Computed values

## perovskite SrTiO3:Ba (4 Ba_Sr per 8 f.u.), one quasi-random cell, (110) film clamped to the lattice of SrRuO3, space group Ama2, pseudocubic axes a ≤ b, single domain at 0 K and fixed strain
DFT-LDA results
remark: the same calculation in r2SCAN+rVV10 missed its lab check; functionals give different space groups; for one orientation of the dopants; seems to include a switch that may be irreversible; the cell is polar, so this may be a frozen ferroelectric's response; omits the quantum motion that keeps real SrTiO3 non-polar
large-signal εr (E ⊥ film plane, ±1 MV/cm): 304
P_ind normal to the film (E = 1 MV/cm, stiffer sense): 8.29 μC cm⁻²
out-of-plane energy storage density at 1 MV/cm (stiffer polarity): 3.60 J/cm³

## anatase TiO2 co-doped with 1 Nd substituting for Ti and 1 interstitial H per 16 formula units, lowest-energy ordering among those searched, stress-free, space group Pm, ideal anatase axes with a ≤ b, single domain at 0 K, strain fixed
DFT (PBEsol) results
remark: the same calculation in r2SCAN+rVV10 missed its lab check
effective dielectric constant along the b axis over a ±1 MV/cm field range: 56.1
induced polarisation along the b axis at 1 MV/cm: 4.88 μC cm⁻²
b-axis energy storage density (ESD) at 1 MV/cm: 2.40 J/cm³

## La–K co-substituted CaTiO3 perovskite, 1 La + 1 K on Ca sites in a 8-f.u. cell, lowest arrangement found, stress-free, space group R3, pseudocubic axes a ≤ b ≤ c, single domain at 0 K and fixed strain
DFT (PBEsol) results
remark: the same calculation in r2SCAN+rVV10 missed its lab check; the perovskite cell's tilts and polarity may come from its cation order; seems to include a switch that may be irreversible; the cell is polar, so this may be a frozen ferroelectric's response; r2SCAN+rVV10 overestimates undoped CaTiO3's permittivity
c-axis relative permittivity between −1 and +1 MV/cm: 338
P_ind (1 MV/cm, c axis, stiffer polarity): 7.42 μC cm⁻²
stored energy per unit volume at 1 MV/cm applied along c in the stiffer sense: 3.41 J/cm³
electric polarisation induced by a 1 MV/cm field in the more polarisable sense of the c axis: 52.23 μC cm⁻²
volumetric energy density stored on charging to 1 MV/cm along c with the softer bias polarity: 3.39 J/cm³

## CaTiO3 perovskite (1 In replacing Ti, 1 H interstitial, 8-f.u. cell), minimum-energy configuration among those sampled, fully optimized, P1 symmetry, a ≤ b ≤ c in pseudocubic notation, monodomain, clamped-cell response at 0 K
DFT-LDA results
remark: the same calculation in r2SCAN+rVV10 missed its lab check; the cell is polar, so this may be a frozen ferroelectric's response; r2SCAN+rVV10 overestimates undoped CaTiO3's permittivity
effective dielectric constant along the b axis over a ±1 MV/cm field range: 101
change in b-axis polarization from 0 to 1 MV/cm, for the stiffer sign of the field: 8.19 μC cm⁻²
ESD at 1 MV/cm along b (stiffer bias polarity): 3.50 J/cm³
P(1 MV/cm) − P(0) along the softer sense of b: 9.44 μC cm⁻²
ESD at 1 MV/cm along b (softer bias polarity): 3.94 J/cm³

## perovskite SrTiO3 with 6 Nd for Sr and 6 Al for Ti in 8 formula units, one quasi-random cell, stress-free, space group Amm2, pseudocubic axes a ≤ b ≤ c, single domain at 0 K and fixed strain
r²SCAN+rVV10 with PBEsol's Born charges and ε∞ results
remark: not checked against measurements; omits the quantum motion that keeps real SrTiO3 non-polar
large-signal permittivity along a over ±1 MV/cm: 31.2
induced polarization along the a axis at E = 1 MV/cm: 2.67 μC cm⁻²
stored energy density at 1 MV/cm along a: 1.33 J/cm³

## In-substituted CaTiO3 perovskite (2 In replacing Ti, 1 O vacancy, 8-f.u. cell), minimum-energy configuration among those sampled, fully optimized, P1 symmetry, a ≤ b ≤ c in pseudocubic notation, monodomain, clamped-cell response at 0 K
DFT (PBEsol) results
remark: the same calculation in r2SCAN+rVV10 missed its lab check; the field probably drives it into or near another form; the cell is polar, so this may be a frozen ferroelectric's response; r2SCAN+rVV10 overestimates undoped CaTiO3's permittivity
large-signal permittivity along a over ±1 MV/cm: 86.0
induced polarization along the a axis at 1 MV/cm for the stiffer field polarity: 4.68 μC cm⁻²
energy-storage density W at E = 1 MV/cm (E ∥ a, stiffer sense): 2.16 J/cm³
electric-field-induced polarisation at 1 MV/cm along the softer of the ±a directions: 10.37 μC cm⁻²
energy-storage density W at E = 1 MV/cm (E ∥ a, softer sense): 5.62 J/cm³

## TiO2/ZrO2 superlattice (anatase structure, (001) orientation), 5 and 1 cation planes in turn, stress-free, space group C2221, the ideal anatase cell's axes a ≤ b, single domain at 0 K and fixed strain
DFT-LDA results
remark: the same calculation in r2SCAN+rVV10 missed its lab check; functionals disagree on whether it's polar
cross-plane relative permittivity εr between applied fields of ±1 MV/cm: 22.3
P(1 MV/cm) − P(0) normal to the layers: 1.88 μC cm⁻²
energy storage density at 1 MV/cm perpendicular to the layers: 0.93 J/cm³

## rutile TiO2 codoped with 1 Gd_Ti and 1 Ta_Ti per 16 f.u., single-domain Cm phase, lowest-energy configuration sampled, clamped at its stress-free lattice, 0 K, parent rutile axes ordered a ≤ b
DFT (PBEsol) results
remark: the same calculation in r2SCAN+rVV10 missed its lab check; the rutile cell can't hold a distortion that may lower it; functionals disagree on how polar it is; the cell is polar, so this may be a frozen ferroelectric's response; undoped rutile TiO2 comes out much too soft
effective dielectric constant along the b axis over a ±1 MV/cm field range: 261
change in b-axis polarization from 0 to 1 MV/cm, for the stiffer sign of the field: 20.98 μC cm⁻²
ESD at 1 MV/cm along b (stiffer bias polarity): 10.52 J/cm³
P(1 MV/cm) − P(0) along the softer sense of b: 25.07 μC cm⁻²
ESD at 1 MV/cm along b (softer bias polarity): 12.43 J/cm³

## TiO2/HfO2 superlattice (anatase structure, (100) orientation), 2 and 2 cation planes in turn, stress-free, space group P2/c, the ideal anatase cell's axes, single domain at 0 K and fixed strain
DFT (PBEsol) results
remark: the same calculation in r2SCAN+rVV10 missed its lab check; functionals give different space groups
cross-plane relative permittivity εr between applied fields of ±1 MV/cm: 24.8
P(1 MV/cm) − P(0) normal to the layers: 2.10 μC cm⁻²
energy storage density at 1 MV/cm perpendicular to the layers: 1.05 J/cm³

## rutile TiO2 codoped with 2 Y_Ti and 1 Mo_Ti per 16 f.u., configuration: lowest energy found, geometry: stress-free, space group: P1, axes: ideal rutile with a ≤ b, single domain, 0 K, fixed strain
DFT (PBEsol) results
remark: the same calculation in r2SCAN+rVV10 missed its lab check; the rutile cell is partly reconstructed; the rutile cell can't hold a distortion that may lower it; seems to include a switch that may be irreversible; the cell is polar, so this may be a frozen ferroelectric's response; undoped rutile TiO2 comes out much too soft
c-axis relative permittivity between −1 and +1 MV/cm: 334
P_ind (1 MV/cm, c axis, stiffer polarity): 19.53 μC cm⁻²
stored energy per unit volume at 1 MV/cm applied along c in the stiffer sense: 10.07 J/cm³
electric polarisation induced by a 1 MV/cm field in the more polarisable sense of the c axis: 39.51 μC cm⁻²
volumetric energy density stored on charging to 1 MV/cm along c with the softer bias polarity: 12.76 J/cm³

## Ruddlesden-Popper Sr5Ti4O13 supercell (2 f.u.) in which Ba replaces 4 of the Sr atoms, lowest arrangement found, stress-free, space group Fmm2, the ideal Ruddlesden-Popper cell's axes a ≤ b, single domain at 0 K and fixed strain
r²SCAN+rVV10 with PBEsol's Born charges and ε∞ results
remark: this method missed its lab check; functionals disagree on how polar it is; seems to include a switch that may be irreversible; the cell is polar, so this may be a frozen ferroelectric's response
effective dielectric constant along the b axis over a ±1 MV/cm field range: 210
change in b-axis polarization from 0 to 1 MV/cm, for the stiffer sign of the field: 8.89 μC cm⁻²
ESD at 1 MV/cm along b (stiffer bias polarity): 3.66 J/cm³
P(1 MV/cm) − P(0) along the softer sense of b: 28.08 μC cm⁻²
ESD at 1 MV/cm along b (softer bias polarity): 3.79 J/cm³

## perovskite SrZrO3 supercell of 8 formula units with 1 Zr replaced by Al and another 1 by Nb, lowest-energy arrangement found, stress-free, space group P-1, pseudocubic axes with a ≤ b ≤ c, single domain at 0 K, clamped strain
DFT-LDA results
remark: not checked against measurements
effective dielectric constant along the b axis over a ±1 MV/cm field range: 53.0
induced polarisation along the b axis at 1 MV/cm: 4.61 μC cm⁻²
b-axis energy storage density (ESD) at 1 MV/cm: 2.31 J/cm³

## layered perovskite Sr4Ti3O10 (Ruddlesden-Popper) with 1 La in place of Sr and 1 Sc in place of Ti for every 2 formula units, lowest-energy arrangement found, stress-free, space group P1, axes of the ideal Ruddlesden-Popper cell with a ≤ b, single domain at 0 K, clamped strain
r²SCAN+rVV10 with PBEsol's Born charges and ε∞ results
remark: this method missed its lab check; the Ruddlesden-Popper cell can't hold tilts that may lower it; the cell is polar, so this may be a frozen ferroelectric's response
large-signal permittivity along a over ±1 MV/cm: 109
induced polarization along the a axis at 1 MV/cm for the stiffer field polarity: 9.26 μC cm⁻²
energy-storage density W at E = 1 MV/cm (E ∥ a, stiffer sense): 4.14 J/cm³
electric-field-induced polarisation at 1 MV/cm along the softer of the ±a directions: 9.81 μC cm⁻²
energy-storage density W at E = 1 MV/cm (E ∥ a, softer sense): 4.48 J/cm³